First-principles data

cesium potassium molybdenum fluoride (CsKMoF6) (F-43m, no. 216)
functional: LDA
average DOS within approximately ±0.2 eV of the Fermi level: 0.814 states/eV per atom
spin polarisation near the Fermi level: 100 %
maximum site-projected spin moment: 1.600 μ_B